| compound | symmetry | system | experiment | theory | remark | result |
|---|---|---|---|---|---|---|
| AgPt2Pd2La | Imm2, No. 44 | using the SrPd2Pt2Ag cell parameters | - | vdW-DF-cx+U | - | DOS within ~0.2 eV of EF 0.752 states/eV per atom |
| W4Pt | R-3m | on the lattice of V4Pt | - | LDA | - | calculated energy band gap 0.00 eV |
| Al3VZr2 | R-3m, No. 166 | uniaxial strain ∥ [0001]: -1.2% | - | HSE12s | - | calculated energy band gap 0.00 eV |
| Cr3PtN | Pm-3m | - | - | r2SCAN | not the ground state; doubtful; without LO-TO splitting | maximum zone-center phonon frequency (no LO-TO splitting) 661 cm^-1 |
| ZrBaS3 | Cmmm, No. 65 | - | - | r2SCAN | - | heat of formation -2.11 eV/atom |
| TiCu2Ag2Te4 | I-42m, No. 121 | - | - | PBE0 | - | calculated energy band gap 2.33 eV |
| Mg2SSe | I-42d | - | - | MN15 | - | calculated energy band gap 5.17 eV |
| TiMoCu2 | Imm2 | - | - | HSE06 | - | V/N 13.8 Å^3/atom |
| CaAu | Cmcm, No. 63 | - | - | LDA | doubtful | mean Fermi speed 5.166 10⁵ m/s |
| SnAuSb | P3m1, No. 156 | - | - | vdW-DF-cx | - | heat of formation -0.01 eV/atom |
| Cd4SeTe3 | Pm, No. 6 | biaxially strained by -1.5% in the (001) plane | - | TPSSh | - | calculated energy band gap 1.24 eV |
| SnGe3Si8 | P3m1, No. 156 | - | - | rSCAN | - | calculated direct band gap 0.644 eV |
| InAu2Pd | F-43m, No. 216 | - | - | HSE06 | - | heat of formation -0.35 eV/atom |
| GaIn6P2As5 | R3m, No. 160 | - | - | r²SCAN0 | - | calculated direct band gap 1.159 eV |
| Zr2CO | R-3m, No. 166 | P = 2 GPa | - | PBEsol | - | bulk resistivity × MFP, basal plane 8.988 10⁻¹⁶ Ω m²; ρλ along the c-axis 23.61 10⁻¹⁶ Ω m² |
| Zn5S3SeTe | R3m, No. 160 | - | - | LDA | - | calculated energy band gap 0.25 eV |
| MnCrNb2 | Fm-3m, No. 225 | uniaxial strain ∥ [001]: -2% | - | LDA | - | DOS within ~0.2 eV of EF 0.790 states/eV per atom; mean Fermi speed 4.063 10⁵ m/s; E_strained − E_unstrained 6.887 meV/atom; uniaxial stress (+ tensile, − compressive) -7.877 GPa |
| Sr4BaN2O2 | C2/m, No. 12 | - | - | HSE06 | - | heat of formation -1.27 eV/atom |
| GaAl3P2Bi2 | R3m, No. 160 | biaxially strained by -1.5% in the (0001) plane | - | PBEsol | - | E_strained − E_unstrained 3.673 meV/atom; half-trace of the in-plane stress tensor (compression negative) -1.620 GPa |
| Hg4CdSe3Te2 | Imm2, No. 44 | - | - | PET-OMat-S (machine-learned potential) | without LO-TO splitting | maximum zone-center phonon frequency (no LO-TO splitting) 156 cm^-1 |
| MgLi2I4 | C2/m, No. 12 | - | - | LC-ωPBE | - | elastic Debye temperature θD 150.0 K |
| Ca3SiO5 | P-43m, No. 215 | - | Ca3SiO5 (alite): refractive index 1.718 (at 589 nm); Ca3SiO5 (phase not stated): size of the birefringence 0.009 | PBEsol | - | min. optical phonon freq. at Γ (imag. as negative) 140.4 cm^-1; mean high-frequency relative permittivity 3.366; isotropic average of the lattice thermal conductivity tensor at 300 K 3.993 W/m·K; orientation-averaged phonon thermal conductivity at 300 K for isotopically pure material 4.005 W/m·K; polarization-averaged long-wavelength refractive index 1.835; signed birefringence (nε − nω) 0.000 |
| Ni2Ce3O6 | I4/mmm, No. 139 | - | - | r²SCAN-L | doubtful | total magnetic moment per atom 0.34 μB/atom |
| Y2Ni2Ga | Immm | +0.75% biaxial strain in the (001) plane | - | PBEsol | without LO-TO splitting | maximum zone-center phonon frequency (no LO-TO splitting) 206 cm^-1 |
| SnCoLa2 | R3m, No. 160 | - | - | PBEsol | - | elastic tensor component C33 56.74 GPa; elastic tensor component C44 43.93 GPa; Poisson's ratio (Voigt–Reuss–Hill average) 0.283; longitudinal sound velocity vl (polycrystalline) 3.389 km/s; transverse sound velocity vt of the polycrystalline aggregate 1.863 km/s; elastic Debye temperature θD 214.7 K |
| TaTiSi | P4/nmm, No. 129 | - | - | PET-OMAD-S (machine-learned potential) | - | min. optical phonon freq. at Γ (imag. as negative) 141.3 cm^-1 |
| ZnRh4Mg2Si | P4/mmm, No. 123 | - | - | vdW-DF3-opt2 | doubtful: it includes the strain energy of another functional's geometry | heat of formation -0.64 eV/atom |
| Sc6Al2CN | Fm-3m | - | - | r2SCAN | - | V/N 17.6 Å^3/atom |
| Al3NPAs | Imm2, No. 44 | P = 2.5 GPa | - | PBEsol | - | V/N 16.6 Å^3/atom |
| PtCuB2 | I-4m2, No. 119 | P = 4.5 GPa | - | PET-MAD-S 1.6 (machine-learned potential) | without LO-TO splitting | maximum zone-center phonon frequency (no LO-TO splitting) 987 cm^-1 |
| RbNaO6 | C2/m | - | - | PBEsol | - | V/N 15.1 Å^3/atom |
| ZnTi4C2S | P-6m2, No. 187 | - | - | SG4 | - | heat of formation -0.97 eV/atom |